First-principles data

We ran r2SCAN+rVV10 on CdSnSbAs (Cc) and found that its elastic constant C44 is 30.9 GPa, its elastic constant C55 is 30.9 GPa, its elastic constant C66 is 14.9 GPa, its elastic constant C15 is -0.1 GPa, its elastic constant C25 is 1.0 GPa and its elastic constant C35 is -0.4 GPa.

We ran DFT (r2SCAN) on the platinum zinc germanide Pt5ZnGe (P4/mmm) and found that its elastic constant C11 is 293 GPa, its elastic constant C12 is 195 GPa, its elastic constant C13 is 172 GPa, its elastic constant C33 is 271 GPa, its elastic constant C44 is 84.0 GPa and its elastic constant C66 is 111 GPa.

When the calcium cobalt germanide CaCoGe2 (Cmcm) is calculated with DFT (r2SCAN), the elastic constant C11 is 181 GPa, the elastic constant C12 is 40.8 GPa, the elastic constant C13 is 91.6 GPa, the elastic constant C22 is 99.2 GPa, the elastic constant C23 is 35.5 GPa and the elastic constant C33 is 141 GPa.

We ran DFT (r2SCAN) on BaSrSi (Pnma) and found that its elastic constant C11 is 35.2 GPa, its elastic constant C12 is 15.9 GPa, its elastic constant C13 is 14.5 GPa, its elastic constant C22 is 44.5 GPa, its elastic constant C23 is 14.5 GPa and its elastic constant C33 is 45.7 GPa.

When Sc6SbAs5 (C2/m) is calculated with DFT (r2SCAN), the elastic constant C44 is 67.8 GPa, the elastic constant C55 is 68.0 GPa, the elastic constant C66 is 56.0 GPa, the elastic constant C15 is -16.9 GPa, the elastic constant C25 is 17.4 GPa and the elastic constant C35 is 0.2 GPa.

When Ag2Ga2TeS3 (C2) is calculated with DFT (r2SCAN), the elastic constant C46 is -3.8 GPa.

We ran r2SCAN+rVV10 on C4H11NO2 (P2_1/c) and found that its elastic constant C44 is 7.9 GPa, its elastic constant C55 is 7.7 GPa, its elastic constant C66 is 4.9 GPa, its elastic constant C15 is -3.8 GPa, its elastic constant C25 is -3.5 GPa and its elastic constant C35 is -4.9 GPa.

When CsCu2ICl2 (P2_1/m) is calculated with r2SCAN+rVV10, the elastic constant C44 is 15.4 GPa, the elastic constant C55 is 7.5 GPa, the elastic constant C66 is 12.1 GPa, the elastic constant C15 is 1.1 GPa, the elastic constant C25 is 1.8 GPa and the elastic constant C35 is 3.7 GPa.

We ran DFT (r2SCAN) on the Sc-Ir-Pd-Sn compound Sc4IrPd2Sn (R-3m) and found that its elastic constant C11 is 168 GPa, its elastic constant C12 is 107 GPa, its elastic constant C13 is 79.4 GPa, its elastic constant C33 is 189 GPa, its elastic constant C44 is 34.7 GPa and its elastic constant C14 is -1.2 GPa.

When the La-Ru-Pd compound La4RuPd3 (Pmm2) is calculated with DFT (r2SCAN), the elastic constant C11 is 89.5 GPa, the elastic constant C12 is 60.9 GPa, the elastic constant C13 is 48.8 GPa, the elastic constant C22 is 84.0 GPa, the elastic constant C23 is 67.1 GPa and the elastic constant C33 is 95.7 GPa.

When the Pt-Ga compound Pt3Ga4 (C2/m) is calculated with DFT (r2SCAN), the elastic constant C46 is 0.2 GPa.

We ran DFT (r2SCAN) on Sc6ZnP2Se3 (C2/m) and found that its elastic constant C46 is -13.7 GPa.